{"formula": "interstitial O2 molecule in 2:1:3 amorphous In-Ga-Zn oxide (ratio In:Ga:Zn)", "xc": "DD-PBE0", "remark": "a learned potential made the glass; not checked against measurements, and a related check on crystals missed", "standard deviation over sites beside voids of the effective correlation energy U [eV]": 0.40}
{"formula": "molecule of O2 occupying an interstice in an amorphous oxide of In and Ga in the atomic ratio 1:2", "xc": "r²SCAN", "remark": "a learned potential made the glass; not checked against measurements, and a related check on crystals missed", "standard deviation over sites beside voids of the effective correlation energy U [eV]": 0.28}
{"formula": "interstitial O2 molecule in 5:1:3 amorphous In-Ga-Zn oxide (ratio In:Ga:Zn)", "xc": "HSE06", "remark": "a learned potential made the glass; not checked against measurements, and a related check on crystals missed; the sites that gave a value needn't be typical", "standard deviation over sites beside voids of the effective correlation energy U [eV]": 0.24}
{"formula": "molecular O2 interstitial defect in low-density a-InGaZnO4 (5.53 g/cc)", "xc": "HSE06", "remark": "a learned potential made the glass; not checked against measurements, and a related check on crystals missed", "standard deviation over sites beside voids of the effective correlation energy U [eV]": 0.41}